{"compound": "amorphous HfO2 with 6.7 OH per nm²", "system": "acetic acid adsorbed, 1.19 nm² cell", "method": "r²SCAN+rVV10", "remark": "one patch of a glass that a learned potential made", "minimum O(molecule)–Hf(surface) distance [Å]": 2.34, "minimum H(molecule)–O(surface) distance [Å]": 1.51, "largest O-H bond stretch on adsorption [%]": 7, "net Bader charge on the adsorbed molecule [e]": -0.03}